| formula | symmetry | case | theory | remark | result |
|---|---|---|---|---|---|
| Ta | Im-3m | He–vacancy complex, nearest neighbors of He: 14 Ta | r2SCAN meta-GGA | - | minimum He-Ta distance 2.82 Å; distance from He to the nearest ideal Ta lattice site (vacant) 0.00 Å |
| AlH(CH2CHCH2) adsorbed on Al-terminated Ni2Al3(10-11) | - | - | rev-vdW-DF2 | - | net Bader charge of the adsorbate -1.56 e; ΔWF on adsorption, 1.21 nm² per adsorbate 0.17 eV; ω_max of the adsorbate (harmonic) 3018 cm-1 |
| amorphous In-Ga-Zn oxide (In:Ga:Zn = 1:3:6) | - | O atom (bonded to 2 Ga and 1 Zn; to 1 Ga and 2 Zn without the defect; 2.52 Å from the defect) at an O vacancy with one H 2.9 Å away (charge -1; as H on metal; the missing O was bonded to 1 Ga and 3 Zn; the metals nearest to the vacant site are Zn at 1.7 Å, Ga at 1.7 Å, Zn at 1.7 Å, Zn at 2.6 Å and Zn at 2.9 Å) | r2SCAN meta-GGA | not checked against measurements; a learned potential made the glass; metals trap two of the electrons, and in HSE06 such forms are almost never as stable as charge +1; without the cell's charged background, about 0.2 eV higher per unit of positive charge; with the core hole its sign may differ | initial-state O 1s core-level shift (CLS) from the mean O binding energy in the defect-free film -0.28 eV; O 1s BE shift (initial state only, same atom, defective minus pristine) -0.48 eV |
| a-SiO2 with free OH (reconstructed) + 5.5 HF nm⁻² | - | recoil ejection of SiF2(OH) from the surface, SiF2(OH) launched as a whole with 14.24 eV along the outward normal, its Si having 1 bond to surface O and lying 1.40 Å below the outermost atom, 1.45 nm² surface cell, T = 0 K, single trajectory | r2SCAN molecular dynamics | a learned potential made the glass | magnetic moment summed over the atomic spheres of the SiF2(OH) at 127.3 fs 0.40 Bohr magnetons; magnetic moment summed over the atomic spheres of the SiF2(OH) at 164.8 fs 0.46 Bohr magnetons; magnetic moment summed over the atomic spheres of the SiF2(OH) at 204.96 fs 0.48 Bohr magnetons |